- 4H-SiC (P63mc), P on Si's site next to Sc on Si's site, 4H polytype, charge 0, on the Si site with 4 C at 1.88 to 1.89 Å: DFT (r2SCAN) atoms-in-molecules (AIM) charge of one silicon atom 3.5 Å from the defect's center 2.74 e, atoms-in-molecules (AIM) charge of one carbon atom 3.5 Å from the defect's center -2.65 e, atoms-in-molecules (AIM) charge of one silicon atom 4.0 Å from the defect's center 2.72 e, average net Bader charge of 2 silicon atoms at a distance of 4.1 Å from the defect centre 2.74 e, atoms-in-molecules (AIM) charge of one silicon atom 4.6 Å from the defect's center 2.75 e, atoms-in-molecules (AIM) charge of one silicon atom 4.7 Å from the defect's center 2.75 e
- bare Si0.5Ge0.5(100), with buckled dimers (p(2×2)), surface Si atom (bonded to Si and 2 Ge, and to Cl of the adsorbate; 0.6 Å below the adsorbate-free surface's top heavy atom) beside intact adsorbed AlCl3, coverage 0.82 per nm²: r2SCAN on r2SCAN+rVV10 geometries (remark: one random arrangement of the alloy) net Bader charge of the silicon atom in the ground state 0.39 e, Bader atomic charge q(Si) in the core-hole final state, hole charge counted -0.34 e
- bare monoclinic ZrO2(-111), Si atom (bonded to 2 H and 2 Cl, and to O of the surface) of intact adsorbed SiH2Cl2, coverage 0.75 per nm²: r2SCAN on r2SCAN+rVV10 geometries (remark: at best metastable, as a reacted form is lower) net Bader charge of the silicon atom in the ground state 2.85 e, Bader atomic charge q(Si) in the core-hole final state, hole charge counted 2.22 e, ΔN_Bader of the adsorbate (core-hole state minus ground state, overestimates charge transfer) 0.34